Calculated properties

[hybrid DFT (HSE06)] α-Al2O3, Nb at the Al position, net spin 2 μB at charge 0 and 3 μB at charge -1 (remark: such barriers missed their lab check, and real ones can be far lower): classical capture barrier from the configuration-coordinate curves (electron capture at charge 0) = 0.18 eV, Marcus capture barrier (electron capture at charge 0) = 0.16 eV
[r²SCAN+rVV10] an NbOI2-type monolayer of NbOClBr (Cl above, Br below), lowest form kept from a search in a 1×2 cell, on the polar form's lattice, space group P1 (remark: not checked against measurements; only roughly relaxed, and may have returned to the polar or another known form): energy relative to the polar form = 3 meV per 8-atom cell, magnitude of the electrostatic potential step across it = 0.44 V, thickness between its outer atomic planes = 4.06 Å
[r²SCAN+rVV10] (Zn, Nb) co-doped BaTiO3 perovskite (1 Zn and 2 Nb on Ti sites per 8 f.u.), lowest arrangement found, stress-free, space group Cm (remark: not checked against measurements): mean bond length of Ti = 1.945 Å, shortest bond of Ti = 1.839 Å, effective coordination number of Ti = 5, largest displacement of Ti from its ideal site = 0.21 Å, largest displacement of O from its ideal site = 0.14 Å
[LAK ΔSCF on r²SCAN geometries] a-InGaZnO (In:Ga:Zn = 1:3:2), Ga atom (neighbours O at 1.86, 1.88 and 1.92 Å; H at 1.57 Å; nearest metal Zn at 2.85 Å; 1.57 Å from the defect) at an O vacancy holding two H (charge 0; as two H on metals; the missing O was bonded to 2 Ga and 2 Zn; nearest metals Zn at 1.9 Å, Ga at 2.0 Å, Ga at 2.1 Å, Zn at 2.4 Å and Zn at 3.4 Å) (remark: not checked against measurements; a learned potential made the glass): core-level Ga 2p binding-energy shift (relative to its element's mean in the defect-free film) = 0.18 eV
[r²SCAN+rVV10] MoF6 adsorbed on bare β-Si3N4(0001), coverage 0.67 per nm², intact (remark: partly dissociated, with a bond stretched by over 18%; the gap nearly closes, so it's sensitive to the cell and method; the surface is metastable, as it has a lower form; at best metastable, as a reacted form is lower in r2SCAN+rVV10): shortest bond from adsorbate F to surface Si = 1.64 Å, largest change in Mo-F bond length on adsorption = 0.362 Å
[PBE0-D3(BJ)/SMD//B3LYP-D4] NH3-promoted cleavage of the Si-O bond of Si(OH)3-OPO(OH)2 by water in aqueous solution (cluster model of phosphosilicate glass), 3 further explicit waters, etchant at 1 mol/L, associative path (remark: this method missed its lab check): Gibbs energy barrier at 25 °C (largest rise from the reactants or any minimum reached first) = 52.5 kJ/mol, log10 of the Eyring rate per bond in s⁻¹ (25 °C, 1 mol/L of etchant) = 3.6
[hybrid DFT (HSE06)] interstitial O near SiO2 on the (0001)/(000-1) faces of 4H-SiC, model 3, 4.6 Å into the 4H-SiC from interface 1, the Si face, (0001), of 4H-SiC against SiO2, bonded to 1 C + 1 Si at charge 0, bonded to 3 Si at charge -2, Fermi level at the VBM of 4H-SiC, against O2 molecules (remark: one site in one model; not checked against measurements): formation energy (charge 0) = 0.75 eV, formation energy (charge -1) = 4.21 eV, formation energy (charge -2) = 6.35 eV
[HISS] Si on N's site with added H near the interface of Si3N4 on the polar faces of GaN, 3.9 Å into the GaN from interface 1, the Ga face, (0001), of GaN against Si3N4 (remark: one site in one model; includes a wider rearrangement of the stack; its depth differs with its charge; not checked against measurements): binding energy (positive if bound) relative to a free H atom (Fermi level at the CBM of GaN) = 0.40 eV
[r²SCAN ΔSCF on r²SCAN+rVV10 geometries] bare Ir(111) surface, I atom (bonded to Ti, and to Ir of the surface) of intact adsorbed TiI4, coverage 0.98 per nm² (remark: not checked against measurements; partly dissociated, with a bond stretched by over 18%; at best metastable, as a reacted form is lower): core-level I 3d5/2 binding-energy shift (relative to I bonded to Ti in gaseous titanium tetraiodide, after adding the adsorbate-free surface's work function) = -1.14 eV, initial-state part of the I 3d5/2 shift (relative to I bonded to Ti in gaseous titanium tetraiodide, after adding the adsorbate-free surface's work function) = 1.08 eV, final-state (screening) part of the I 3d5/2 shift (relative to I bonded to Ti in gaseous titanium tetraiodide, after adding the adsorbate-free surface's work function) = -2.22 eV
[ωB97M-V//ωB97X-D3(BJ)] BBr3 + GeH4 → BHBr2 + GeH3Br (gas-phase ligand exchange): Eckart tunneling factor at the highest transition state (100 °C) = 1, Eckart tunneling factor at the highest transition state (200 °C) = 1, Eckart tunneling factor at the highest transition state (300 °C) = 1, Eckart tunneling factor at the highest transition state (400 °C) = 1
[HSE06 on r²SCAN geometries] a-InGaZnO (In:Ga:Zn = 2:1:3), O atom (bonded to 1 In and 3 Zn; 2.57 Å from the defect) at two interstitial H from a split H2 (charge 0; as one H on metal and a hydroxyl; the metals nearest to either H are Zn at 1.7 Å, Zn at 1.8 Å, Zn at 2.2 Å, In at 2.6 Å and In at 2.8 Å) (remark: such values missed their lab check; a learned potential made the glass): quadrupole coupling C_Q of ¹⁷O = -2.29 MHz
[optB88-vdW//rev-vdW-DF2] Si3H8* → SiH3SiH2SiH2* + H* on Si-terminated C54-TiSi2(111) with preadsorbed C6H6 at 1.7 nm⁻², 1.82 nm² cell (remark: the same calculation in rev-vdW-DF2 missed its lab check on clean surfaces' barriers; the saddle is mainly another motion than the bond's breaking): energy of the transition state relative to the gas-phase reactant = -0.89 eV
[LAK on r²SCAN geometries] amorphous In-Ga-Zn oxide (In:Ga:Zn = 1:3:6), O atom (bonded to 1 In, 1 Ga and 1 Zn; 2.39 Å from the defect) at interstitial H (charge +1; as a hydroxyl; nearest metals Zn at 2.2 Å, Zn at 2.4 Å, Ga at 2.4 Å, In at 2.7 Å and Zn at 2.8 Å) (remark: such values missed their lab check; a learned potential made the glass): quadrupole coupling C_Q of ¹⁷O = 4.52 MHz
[HSE06 at r²SCAN's lattice] 3C-SiC (F-43m, #216), complex formed by a vacancy on the C sublattice and a H interstitial defect, 3C polytype, charge +3, nearly C3v symmetry, atom: the defect's H, with 2 Si as neighbours (remark: the H fills the vacancy): single-atom (Einstein) wavenumber (stiffest axis, with all other atoms held) = 875 cm-1
[HSE06 ΔSCF on r²SCAN geometries] a-InGaZnO (In:Ga:Zn = 3:2:1), O atom (neighbours Ga at 1.88 Å (which has 3 O), Zn at 1.93 Å (4 O), Zn at 1.95 Å (4 O), In at 2.29 Å (6 O); 2.81 Å from the defect) at an O vacancy holding two H (charge 0; as two H on metals; the missing O was bonded to 1 In and 2 Ga; nearest metals Ga at 2.1 Å, In at 2.1 Å, Ga at 2.4 Å, Ga at 3.2 Å and In at 3.7 Å) (remark: not checked against measurements; a learned potential made the glass): core-level O 1s binding-energy shift (relative to its element's mean in the defect-free film) = 0.08 eV
[CCSD(T)//ωB97X-D3(BJ)] gas-phase formation of Sn(SiCl3)Cl and SiCl4 from SnCl2 and Si2Cl6 by silylation (remark: not checked against measurements; its basis overbinds saddles with such heavy atoms, so the barrier is probably too low): activation enthalpy at 298 K (from separated reactants, singlet path) = 133.3 kJ/mol
[DFT (PBEsol)] TiN (Fm-3m, #225), randomly distributed S_N substitutional defects, 2.9 per 100 lattice sites, or 6% of the N sites: typical distance from S to the nearest S = 4.59 Å, typical distance from S to the nearest N = 2.97 Å, typical distance from S to the nearest Ti = 2.32 Å, typical distance from N to the nearest N = 2.96 Å, typical distance from N to the nearest Ti = 2.11 Å, typical distance from Ti to the nearest Ti = 2.87 Å
[hybrid DFT (HSE06)] AlN, complex formed by Mg at the Al position and Mg at the Al position, charge +1, spin 3/2, about C1 symmetry, nucleus: N with 3 Al at 1.90 to 1.93 Å and 1 Mg at 2.12 Å, 3.27 Å from the atom with the most spin: net p spin on the atom (in its PAW sphere) = 0.409 electrons
[PBE0-D3(BJ) on r²SCAN+rVV10 geometries] TiSi2O6 glass, one H2O molecule, at one cell's lowest site, centred 2.14 Å from the nearest atom of the undisturbed glass, closest contact O to Ti 2.24 Å (remark: not checked against measurements; a learned potential made the glass; bonds of the glass change): solution energy (from the free gas, negative if bound) = -0.65 eV
[r²SCAN+rVV10] lanthanum and tantalum co-doped HfO2, antipolar orthorhombic phase (Pbca), at 6.25% and 6.25% of cation sites, respectively, clamped to the polar phase's (001) plane at +2% biaxial strain, in its own lowest orientation, one quasi-random Hf28La2Ta2O64 cell (remark: not checked against measurements): shortest edge of the pseudocubic cell = 4.950 Å, middle edge of the pseudocubic cell = 5.159 Å, longest edge of the pseudocubic cell = 5.360 Å
[DFT (r2SCAN)] amorphous InGaZnO4 (cooled at 3 K/ps), O atom (bonded to 2 In, 1 Ga and 1 Zn at 1.85 to 2.30 Å), defect-free, quenched sample 6 (remark: such values missed their lab check; a learned potential made the glass): quadrupole coupling C_Q of ¹⁷O = 1.85 MHz, field-gradient asymmetry η = 0.54
[hybrid DFT (HSE06)] c-In2O3, Se at the O position, net spin 1 μB at charge +3 and 0 μB at charge +2, in a metastable form at charge +3 (remark: it has rearranged away from the named sites; one charge is never the lowest (negative U); the host itself traps this carrier about as well): transition level above valence band (+3/+2) = 0.02 eV, transition level below conduction band (+3/+2) = 2.58 eV
[harmonic transition-state theory on r²SCAN+rVV10//rev-vdW-DF2] reaction Al(Me-amd)Cl* → Al(Me-amd)* + Cl* on Al-terminated NiAl(100), Me-amd: N,N'-dimethylacetamidinate (remark: the same calculation in rev-vdW-DF2 missed its lab check on barriers): log10 of the forward rate constant in s⁻¹ (200 °C) = 2.9, log10 of the forward rate constant in s⁻¹ (300 °C) = 4.6, log10 of the forward rate constant in s⁻¹ (400 °C) = 5.7, log10 of the backward rate constant in s⁻¹ (300 °C, per site at unit coverages) = 4.6
[B3LYP-D4/C-PCM] H3O⁺-assisted cleavage of the Si–N bond by HF in water for the SiF3-N(CH3)SiH3 cluster model of SiCN, 3 further explicit waters, etchant at 1 mol/L, its parts already together, associative path (remark: this method missed its lab check; rough, as its top isn't a saddle; ωB97M-V's Si-N barriers are far below those from measured etch rates): Gibbs energy rise at 25 °C (between the two points that set ωB97M-V's barrier) = 53.3 kJ/mol
[DD-PBE0 on HSE06 geometries] monoclinic HfO2 (P2_1/c, #14), complex formed by N at the O position and Sn at the Hf position, charge +2, spin 1/2, on the O site with 3 Hf at a mean 2.08 Å, about C1 symmetry, nucleus: Hf with 6 O at 2.05 to 2.23 Å and 1 N at 2.24 Å, 2.24 Å from the atom with the most spin: net spin on the atom (in its Voronoi cell) = -0.004 electrons
[DFT (r2SCAN)] amorphous In-Ga-Zn oxide (In:Ga:Zn = 2:3:1), Ga atom (neighbours O at 1.80, 1.81 and 1.93 Å; H at 1.65 Å; nearest metal Ga at 3.01 Å; 1.65 Å from the defect) at an O vacancy holding one H (charge +1; as H on metal; the missing O was bonded to 1 In, 2 Ga and 1 Zn; nearest metals Ga at 1.8 Å, Zn at 2.2 Å, In at 2.4 Å, Ga at 3.1 Å and Zn at 3.5 Å) (remark: not checked against measurements; a learned potential made the glass; includes a lasting rearrangement of the glass; without the cell's charged background, about 0.2 eV higher per unit of positive charge; with the core hole its sign may differ): initial-state Ga 1s binding-energy shift (relative to its element's mean in the defect-free film) = 0.29 eV, initial-state Ga 1s binding-energy shift (relative to the same atom without the defect) = 0.28 eV
[ωB97M-V/SMD//B3LYP-D4] Mo–O bond cleavage in MoO2(OH)-OMoO2OH (a cluster model of MoO3) by H2O2 in aqueous solution with the reagent's O–O bond left intact, 3 further explicit waters, etchant at 1 mol/L, a path on which the metal first binds the new group (remark: this method missed its lab check; includes the metal's uptake of water; the metal may hold too few waters; forms with a further bridge, which can be much lower, were left out): Gibbs energy of the third intermediate relative to the separated reactants (with the bond whole and a new group other than water on the metal, 25 °C) = 0.0 kJ/mol, Gibbs energy of the fourth transition state relative to the separated reactants (Mo-O breaks, 25 °C) = 36.3 kJ/mol, Gibbs energy of the product complex relative to the separated reactants (25 °C) = 4.0 kJ/mol
[ωB97X-D3(BJ)] transition state of the gas-phase protolysis Ru(CH2CHCH2)2(cod) + HI → Ru(CH2CHCH2)(cod)I + CH3CHCH2, singlet path, step 1 of 2; cod: 1,5-cyclooctadiene: H-C distance (bond that the reaction forms) = 1.48 Å, H-C Mayer bond order (bond that the reaction forms) = 0.31
[rev-vdW-DF2] amorphous SiO2 surface with 4.1 OH groups per nm², band of the O-H stretch of hydrogen-bonded OH bonded to Si (one mode per cell) at the reacting site after the step O-H* + (O)2Hf(NEtMe)2* → (O)3Hf(NEtMe)* + HNEtMe (earlier: Hf(NEtMe)4 binds at O-H and loses NEtMe as HNEtMe, then the grafted group loses NEtMe as HNEtMe to another O-H), 1.5 nm² cell (remark: such values missed their lab check in r2SCAN+rVV10; one small patch, and a learned potential made the glass; the product may have lower forms): harmonic wavenumber = 3409 cm-1
[ωB97M-V/SMD//B3LYP-D4 with no outer waters] the aqueous equilibrium [MoO2(C3H2O4)(OH)(H2O)]⁻ + C3H4O4 ⇌ [MoO2(C3H2O4)(C3H3O4)(H2O)]⁻ + H2O, ligand, in any protonation state: malonate (remark: not checked against measurements, and ωB97M-V/SMD's mean absolute error on binding constants is 9.3 log units): log10 of the equilibrium constant at 25 °C = -0.9, standard Gibbs energy of reaction at 25 °C = 5.3 kJ/mol
[binary-encounter-Bethe (BEB) theory on Hartree-Fock orbitals with an ωB97M-V threshold] gaseous AsBr, name: arsenic monobromide (remark: this method missed its lab check): peak total electron-impact ionization cross section = 8.28 Å²
[PBEsol on HSE06 geometries] C (Fd-3m), Be on C's site next to a vacancy of C, charge -3, spin 1/2, about Cs symmetry, nucleus: C with 4 C at 1.54 to 1.56 Å, 2.48 Å from the atom with the most spin, mean of 2 alike (remark: not a gapped ground state in this method): isotropic ¹³C hyperfine coupling a = 15.0 MHz, axial ¹³C hyperfine coupling b (A∥ = a + 2b) = 1.92 MHz, net spin on the atom (in its Voronoi cell) = 0.015 electrons